Computed values

| compound | case | theory | remark | formation energy at charge +1 [eV] |
|---|---|---|---|---|
| O vacancy with one H inside, in amorphous GaZnO (cation ratio Ga:Zn = 1:2) | mean over sites, Fermi level at the conduction band minimum, against ½O2 and ½H2 | HSE06 (relaxed in HSE06) | a learned potential made the glass; not checked against measurements | 3.55 |